Simulation summary

| formula | space group | case | method | remark | result |
|---|---|---|---|---|---|
| wurtzite GaN | P63mc | Be on Ga's site next to Zn on Ga's site, charge -1, spin 1/2, about C1 symmetry, nucleus: Ga with 4 N at 1.93 to 1.96 Å, 1.96 Å from the atom with the most spin | r²SCAN on HSE06 geometries | - | e²qQ/h for ⁶⁹Ga 5.61 MHz; spin density integrated over the atom's Voronoi cell -0.004 electrons |
| an antiparallel bilayer of CaI2 in AbC AcB stacking | - | sites lettered from the bottom, anions in capitals | HSE06-D3(BJ) on r²SCAN+rVV10 geometries | not checked against measurements | potential step (top vacuum minus bottom vacuum) -8.8 mV |
| amorphous In-Zn-O with In:Zn = 2:1 | - | Zn atom (bonded to 4 O; 3.76 Å from the defect) at interstitial H (charge -1; as H on metal; nearest metals In at 1.8 Å, In at 1.9 Å, Zn at 2.9 Å, In at 3.0 Å and In at 3.2 Å) | LAK on r²SCAN geometries | such values missed their lab check; a learned potential made the glass; usually not the lowest form at this charge | ⁶⁷Zn quadrupolar coupling constant C_Q 19.1 MHz |
| bimolecular gas-phase exchange RuH(O)F3 + BH3 → RuH2(O)F2 + BH2F | - | - | ωB97M-V//ωB97X-D3(BJ) | - | Eckart tunneling correction factor for the highest transition state at 100 °C 1; Eckart tunneling correction factor for the highest transition state at 200 °C 1; Eckart tunneling correction factor for the highest transition state at 300 °C 1; Eckart tunneling correction factor for the highest transition state at 400 °C 1 |